r2SCAN shifted to the HSE06 gap gives F6KMg2Tl in P4/mmm a zero-frequency electronic refractive index of 1.61, an ion-clamped dielectric constant of 2.59, a RI at 589 nm of 1.63, a zero-frequency electronic birefringence Δn(0) of 0.011, a birefringence at 589 nm of 0.013 and a V_d of 45.
r2SCAN+rVV10 predicts that CsS3UZn in Cmcm has a shortest Zn–S distance of 2.30 Å, a shortest U–S distance of 2.82 Å and a shortest Cs–S distance of 3.52 Å.
r2SCAN+rVV10 predicts that K8PbTe6 in I-42m has a formation energy of -1.1 eV/atom.
r2SCAN with spin–orbit coupling gives Fe6Y12Zn in Im-3 a magnetization due to electron spin of 0.22 T.